DFT results

We ran r2SCAN on Pb on Al's site in Ga3AlP4 [P-43m] (an ordered alloy) (remark: this charge state isn't settled) and found that its Bader charge on Pb for defect charge state q = +1 is 0.75 e and its Bader charge on Pb for defect charge state q = -1 is 0.66 e.